Calculated properties

LiPd3H4 [Pbam] by r²SCAN → B<sub>0</sub> 90 GPa
AlOs<sub>4</sub>Si<sub>3</sub> [P4/mmm], (110)-oriented surface by r²SCAN → specific surface energy 2.2 J m⁻²
CuCsPTeSe<sub>2</sub> [P2<sub>1</sub>/c] by an optimally tuned hybrid with spin-orbit coupling → calculated energy gap 2.5 eV
dicopper telluride [P6<sub>3</sub>/mmc] by r2SCAN, from the Fermi surface → ⟨ħω_p⟩ 4.52 eV
tau-manganese aluminum, (201)-oriented surface by r²SCAN → specific surface energy 1.8 J m⁻²
Ga<sub>4</sub>Si<sub>2</sub>As<sub>2</sub>TeSe<sub>3</sub> [P3m1] by DD-r2SCANH with spin-orbit coupling → calculated energy gap 1.2 eV
ZnGa2SnN4 [I-4], (102) surface by r²SCAN → specific surface energy 1.9 J m⁻²
HgAg<sub>2</sub>O<sub>2</sub> [P2<sub>1</sub>/c] by HSE06 → calculated direct gap E<sub>g</sub>^dir 1.90 eV
Au<sub>4</sub>Pd<sub>4</sub>Sm [I4/mmm] by r²SCAN (remark: 4f moments left out) → magnetic moment 0.0 μB/atom
CsAl3SnSb2 [Ama2] by r²SCAN → formation energy from the elements -0.2 eV/atom
RuTcTi<sub>2</sub> [Fm-3m], spin-orbit: if heavy by r2SCAN with the coupling to phonons → linear specific heat coefficient γ<sub>el</sub> (r2SCAN, incl. any SOC correction) 7.41 mJ/(mol K²)
3R-copper aluminum dioxide, temperature: 300, grain: 20, mass of: Cu, mass: 254.0 by Boltzmann equation in the hybrid HSE06, with Cu's mass set to 254 → average lattice thermal conductivity at room temperature for a grain size of 20 nm (BTE, HSE06, atomic mass of one element changed) 13.65 W m-1 K-1